Formula; Case; Theory; d(H–I) at the TS (bond formed) [Å]; Transition-state interatomic distance of the Si–Si bond made in the reaction [Å]; Transition-state interatomic distance of the Si–H bond broken in the reaction [Å]; Transition-state interatomic distance of the Si–I bond broken in the reaction [Å]; Lower bound on the imaginary frequency of the transition state [cm-1]
H-terminated Si(100)-(2×1) with one H per dimer atom; reaction Si-H* + SiH2I2 → Si-SiH2I* + HI (ligand exchange on a hydrogen-ended surface), 1.18 nm² cell; r2SCAN+rVV10; 2.40; 2.69; 1.73; 3.42; 218